Computed values

Fe2RhAu (P4/mmm) was studied in DFT-r2SCAN, where its mean atoms-in-molecules (AIM) basin volume for Fe equals 10.8 Å^3, its mean atoms-in-molecules (AIM) basin volume for Rh equals 16.2 Å^3 and its mean atoms-in-molecules (AIM) basin volume for Au equals 18.4 Å^3.
Within DFT-r2SCAN, Co3InSnS2 (R-3m) is found to have a mean atoms-in-molecules (AIM) basin volume for Co of 11.8 Å^3, a mean atoms-in-molecules (AIM) basin volume for In of 17.2 Å^3, a mean atoms-in-molecules (AIM) basin volume for Sn of 18.8 Å^3 and a mean atoms-in-molecules (AIM) basin volume for S of 18.3 Å^3.
Within DFT-r2SCAN, Ni8GeAs2 (C2/m) is found to have a mean atoms-in-molecules (AIM) basin volume for Ni of 10.8 Å^3, a mean atoms-in-molecules (AIM) basin volume for Ge of 13.0 Å^3 and a mean atoms-in-molecules (AIM) basin volume for As of 14.0 Å^3.
Ba3CuAu3 (Imm2) was studied in DFT-r2SCAN, where its mean atoms-in-molecules (AIM) basin volume for Ba equals 29.7 Å^3, its mean atoms-in-molecules (AIM) basin volume for Cu equals 21.4 Å^3 and its mean atoms-in-molecules (AIM) basin volume for Au equals 35.3 Å^3.